Within scalar-relativistic ωB97M-V, an isolated pair of neutral Cd and Sb atoms (lowest electronic state found, classical scattering by the repulsive part of the potential, by centre-of-mass energy) (remark: not checked against measurements) is found to have a momentum-transfer cross section (at 100 eV) of 5.45 Å², a momentum-transfer cross section (at 300 eV) of 3.58 Å², a momentum-transfer cross section (at 1000 eV) of 2.02 Å² and a momentum-transfer cross section (at 3000 eV) of 1.10 Å². An O atom (bonded to 4 In; 2.97 Å from the defect) at an O vacancy holding two H (charge +2; as one H on metal and a hydroxyl; the missing O was bonded to 2 In and 2 Zn; nearest metals In at 1.9 Å, In at 2.1 Å, Zn at 2.4 Å, Zn at 3.1 Å and Ga at 3.6 Å) in amorphous InGaZnO4 of low density (5.53 g/cm³) was studied in DFT-r2SCAN (remark: such values missed their lab check; a learned potential made the glass), where its quadrupole coupling C_Q of ¹⁷O equals 2.12 MHz and its field-gradient asymmetry η equals 0.73. Within HSE06 (partly with r2SCAN force constants) + T-matrix and Boltzmann transport, Nb on Zn's site in wurtzite ZnO (space group P63mc) (charge +3, no free-carrier scattering, 1e20 defects/cm³) (remark: the same calculation in r2SCAN missed its lab check on dopants that give free carriers; the change in the bonds probably reaches beyond the atoms calculated; the longest shear waves are probably too slow) is found to have a mean phonon-defect scattering rate from the mass change alone (0.5 THz) of 0.0020 ns⁻¹ and a mean phonon-defect scattering rate from the mass change alone (1 THz) of 0.031 ns⁻¹. Within HSE06 ΔSCF, an N atom (bonded to 1 Si at 1.69 Å and 3 Hf at 2.05 to 2.65 Å; 0.4 Å into the amorphous SiO2 from the SiO2/HfO2 interface nearest the channel's lower face) in a stack of HfO2 on (001) Si with a nitrided SiO2 IL (remark: atoms' shifts narrowly missed their lab check; one small model of the interface) is found to have a core-level N 1s binding energy (from the valence band maximum of Si, calibrated to one measured line) of 396.31 eV. Within optB88-vdW//rev-vdW-DF2, atomic Ni adsorbed on Al/Ni-terminated NiAl(110) precovered with 4.3 CN per nm² (slab cell with a surface area of 0.94 nm²) (remark: the same calculation in rev-vdW-DF2 missed its lab check on clean surfaces; the search may have missed a lower arrangement of the layer) is found to have a formation energy (against Ni(s)) of -0.15 eV and a change in adsorption energy from the clean surface (positive if weaker) of -1.07 eV. Within PBE0-D3(BJ), the gas-phase reaction Si(NHiPr)(NMe2)3 → Si(NMe2)3 + NHiPr is found to have a Si-N distance to the leaving ligand in the reactant of 1.715 Å, a total Wiberg-Mayer bond order to the leaving ligand of 0.83, a relaxed force constant of the bond that breaks of 411 N/m, a Bader charge on the leaving ligand in the reactant of -0.78 e and an electronic dissociation energy to unrelaxed fragments of 449 kJ/mol. a two-atom system of uncharged He and Hg in free space (lowest state found, referenced to the free atoms) was studied in scalar-relativistic ωB97M-V (remark: not checked against measurements), where its interaction energy (0.35 Å apart) equals 736.1 eV, its interaction energy (0.4 Å apart) equals 520.9 eV, its interaction energy (0.45 Å apart) equals 375.9 eV, its interaction energy (0.5 Å apart) equals 276.4 eV, its interaction energy (0.6 Å apart) equals 157.5 eV and its interaction energy (0.7 Å apart) equals 95.12 eV. a two-atom system of uncharged Ru and Au in free space (different orbitals for different spins, lowest state found) was studied in scalar-relativistic r2SCAN, where its net number of unpaired spins (0.4 Å apart) equals 5, its net number of unpaired spins (0.5 Å apart) equals 1, its net number of unpaired spins (0.6 Å apart) equals 1, its net number of unpaired spins (0.7 Å apart) equals 3, its net number of unpaired spins (0.8 Å apart) equals 3 and its net number of unpaired spins (0.9 Å apart) equals 3.